Computed values

reaction H2O* → OH* + H* on Rh(111) precovered with 1.3 hfac per nm², 1.57 nm² cell, hfac: hexafluoroacetylacetonate by rev-vdW-DF2 -> O-H separation at the saddle point for the dissociating bond 1.59 Å, TS imaginary mode frequency with a frozen slab (absolute value) 711 cm⁻¹, transition-state net Bader charge of the adsorbate -0.25 e, zero-point energy correction to the forward activation energy -0.23 eV
the reaction COOH* → CO2* + H* on Si-terminated ZrSi2(021) (axes c < a < b) by rev-vdW-DF2 -> O-H separation at the saddle point for the dissociating bond 1.21 Å, TS imaginary mode frequency with a frozen slab (absolute value) 1151 cm⁻¹, transition-state net Bader charge of the adsorbate -1.28 e, zero-point energy correction to the forward activation energy -0.20 eV
reaction H2O2* + Cl* → OOH* + HCl* on Mo(110) precovered with 8.9 Cl per nm², 1.12 nm² surface supercell by rev-vdW-DF2 (remark: the saddle has no imaginary mode on a rigid slab; the layer rearranges into a higher form than its reference, and a lower one may exist; a reactant or product has no intact minimum) -> O-H separation at the saddle point for the dissociating bond 1.09 Å, H-Cl separation at the saddle point for the nascent bond 1.67 Å, transition-state net Bader charge of the adsorbate -0.70 e, zero-point energy correction to the forward activation energy -0.07 eV